Computed values

| Formula | Space group | Case | Theory | Result |
|---|---|---|---|---|
| YbPt3 | #221 | (111) surface plane, 9.3 Å thick layer | r2SCAN+rVV10 | average DOS within approximately ±0.2 eV of the Fermi level 0.971 states/eV per atom |
| Sc2Mn3Fe | P63/mmc | neutral Sc-on-Fe antisite, 36-atom cell, from the pure elements | r2SCAN meta-GGA | defect formation enthalpy ΔH_f 1.55 eV |
| CdHg4SSe4 | I-4m2 | (100) surface, 6.4 Å film | HISS | valence band maximum below the vacuum level 6.12 eV |
| ScMnGe | #129 | - | HSE03 | average DOS within approximately ±0.2 eV of the Fermi level 0.427 states/eV per atom; spin polarization around the Fermi energy -54.02 %; largest local spin magnetic moment μ_spin 3.816 μ_B |